Calculated properties

CsRbOsO4 [I-4] was studied in DD-r2SCANH, where its computed band gap equals 4.97 eV.
Within r2SCAN+rVV10, tetragonal Nb2CoCu [I4/mmm, tetragonal] (-3% uniaxial strain along [110]) is found to have a computed band gap of 0.00 eV.
Within rSCAN, rhombohedral Ba2AsBr [R-3m, rhombohedral] is found to have a computed band gap of 1.42 eV.
Mg2InSbN4 [Pmn21] was studied in DD-RSH-CAM, where its computed band gap equals 2.56 eV.
Within HSE06, hexagonal Ti3GaN2 [P63/mmc, hexagonal] (at 2.5 GPa) is found to have a computed band gap of 0.00 eV.
Within HSE06, hexagonal ZrIrSi [P-62m, hexagonal] is found to have a computed band gap of 0.00 eV. Measurements on ZrIrSi (C37 (Co2Si type), Pnma) find a band gap of 0 eV (a metal, no gap).
Within vdW-DF2, Ag3Rh3Ir6Al4 [Cm] (at 8 GPa) is found to have a computed band gap of 0.00 eV.
Within HSE06, cubic Fe3PtO [Pm-3m, cubic] (spins parallel) is found to have a computed band gap of 0.00 eV.
ZrTi2NiSi4 [Pm] was studied in TPSS, where its computed band gap equals 0.00 eV.
hexagonal Ta4GaGeC2 [P-6m2, hexagonal] (on the lattice of V4GaGeC2) was studied in TM, where its computed band gap equals 0.00 eV.
Within rSCAN, orthorhombic Cs2SeS2 [Cmc21, orthorhombic] is found to have a computed band gap of 1.45 eV.
Within HSE12, monoclinic C2Cl6Zn [P21/c, monoclinic] (at 2 GPa) is found to have a computed band gap of 5.07 eV.